The Ge-N pair (Ge(Al)–N(O)) in corundum (Al2O3) (defect charge -1, electron spin 1/2, point symmetry ~C1) was studied in r²SCAN on HSE06 geometries (remark: this charge is never the stable one), where its total aluminum spin population equals 0.02 electrons, its total germanium spin population equals 0.42 electrons, its total nitrogen spin population equals 0.10 electrons and its total oxygen spin population equals 0.46 electrons.

Within PBEsol on HSE06 geometries, the Ca-Hf pair (Ca(Al)–Hf(Al)) in AlN (defect charge +1, electron spin 1/2, point symmetry ~C1) is found to have a total aluminum spin population of 0.02 electrons, a total calcium spin population of 0.05 electrons, a total hafnium spin population of 0.00 electrons and a total nitrogen spin population of 0.94 electrons.